Crystal; Symmetry; Theory; Conduction-band effective mass [m0]
thallium actinium sulfide (Tl5AcS4); C2/m; r²SCAN+rVV10; 0.34
cesium nickel sulfide (CsNi2S3); P-3m1; r2SCAN; 0.79
SrCuScTe2Se; Cmcm; r²SCAN+rVV10; 0.57
SnH6C2OSF2; P-1; r²SCAN+rVV10; 1.60
CdReO4Br; C2/m; r2SCAN; 4.70
potassium gallium sulfide (KGaS2); C2/c; r2SCAN; 0.34
Li2SeO4·H2O; P2_1; r2SCAN; 0.72
cesium aluminum hydride (CsAlH2); Cmcm; r2SCAN; 0.32
RbMnCl3·2H2O; P-1; r²SCAN+U; 0.46
palladium zirconium fluoride (PdZrF6); P-31c; r2SCAN; 45.00
Tl2Cd3Cl8; C2/m; r²SCAN+rVV10; 0.55
K2LuIO6; Fm-3m; r2SCAN; 0.43
Eu4OBr6; P6_3mc; r²SCAN+rVV10; 0.33
C12H36AlCl3O6S6; R-3; r²SCAN+rVV10; 3.10
cesium iron chloride (Cs2FeCl4); I4/mmm; r²SCAN+U+rVV10; 2.80
Fe2OF3; Amm2; r²SCAN+U; 24.00
gallium chromium fluoride (GaCrF5); C2/c; r²SCAN+U; 1.50
Ba3InAl2O8; C2/m; r2SCAN; 7.00
cesium scandium chromium telluride (Cs3Sc2CrTe6); C2/m; r²SCAN+rVV10; 1.70
Sm4O4Se3; Amm2; r2SCAN; 0.25
Er2Be2GeO7; P-42_1m; r2SCAN; 0.49
C14H19ClO; P2_1/m; r²SCAN+rVV10; 4.70
calcium zinc oxide (Ca3ZnO4); Pmn2_1; r2SCAN; 0.43
bismuth gold plutonium oxide (Bi2AuPuO8); P-1; r2SCAN; 1.80